Simulation summary

With HSE06 + spin-orbit coupling, we obtain for electron carriers in C10H18O4Pb [#2] (remark: The electrons are so heavy that they may hop rather than move in bands, which the calculation assumes) a thermoelectric power at 900 K and a carrier density of 1e+18 cm⁻³ of -721 uV/K, a thermoelectric power at 900 K and a carrier density of 1e+19 cm⁻³ of -522 uV/K, a thermoelectric power at 900 K and a carrier density of 1e+20 cm⁻³ of -323 uV/K and a thermoelectric power at 900 K and a carrier density of 1e+21 cm⁻³ of -121 uV/K. Calculations on BeSiP2 [I-42d] with r2SCAN yield an ω_max of 617 cm-1, a maximum ω_LO(Γ) of 617 cm-1, an average phonon frequency ⟨ω⟩ of 382 cm-1, a Debye temp. (from avg. phonon frequency) of 733 K, a widest gap in the phonon density of states of 56 cm-1 and a ZPE of 71.0 meV per atom. Calculations on the Nb 3d5/2 core level of Zr2Nb2C3 [C2/m] with HSE06 yield a binding energy relative to the Fermi level of 202.25 eV. With r2SCAN + spin-orbit coupling, we obtain for InSe3 [P1] (remark: The undoped crystal's own electrons and holes change the coefficient by 10 μV/K or more up to 10¹⁹ per cm³ at 900 K, and the second set's often at heavier doping and lower temperature too. Those values, of which some even have their sign reversed, hang on the gap, and on giving electrons and holes the same relaxation time. r2SCAN usually makes a gap too narrow. HSE06 gives these bands a gap of 1.37 eV) an undoped Seebeck coefficient α at 600 K (scattering rate ∝ DOS) of -720 uV/K and an undoped Seebeck coefficient α at 900 K (scattering rate ∝ DOS) of -482 uV/K.